r2SCAN+U predicts that CuY2B4O10 (space group P21/c) has an average Bader volume per Y atom of 12.0 Å^3, an average Bader volume per Cu atom of 9.0 Å^3, an average Bader volume per B atom of 1.2 Å^3 and an average Bader volume per O atom of 11.7 Å^3.
r2SCAN+rVV10 gives C15H17FN2O5 (space group P21) a nitrogen 2p occupation number per atom of 2.5, a barycentre of the filled part of the N 2p band referenced to the valence band edge Ev of -5.69 eV, a fluorine 2p occupation number per atom of 5.2 and a barycentre of the filled part of the F 2p band referenced to the valence band edge Ev of -5.86 eV.
DFT (r2SCAN) gives CuLaBaS3 (space group Pnma) an elastic shear modulus of 34.9 GPa, a Young modulus of 88.9 GPa, a Poisson ratio (ν) of 0.27, a crystallographic density Dx of 5.07 g/cc, a K of 65.4 GPa and a universal anisotropy index A^U of 0.20.
r2SCAN+U gives FeNiNaF6 (space group P-31c) a dE_g/dP of -8.2 meV/GPa, a calculated derivative of the band gap with respect to ln V of 0.34 eV, a calculated derivative of the smallest direct gap with respect to ln V of 0.29 eV, a logarithmic volume derivative of the magnetic moment of 0.00 and a K of 41.5 GPa.